First-principles data

| crystal | symmetry | method | remark | enthalpy of mixing ΔH_mix from the C2/m end members Pd₈Sn₃ and Cu₈Sn₃ [meV per atom] |
|---|---|---|---|---|
| Sn₃Pd₅Cu₃ | Cm | HSE06 hybrid DFT | doubtful: the cell and its end members may not have kept one structure | -66.23 |